We ran r2SCAN meta-GGA on matlockite-type SrBrF and found that its density is 4.70 g/cm^3, its E_compound − E_competing phases is -60 meV atom⁻¹ and its cohesive energy is 4.72 eV atom⁻¹.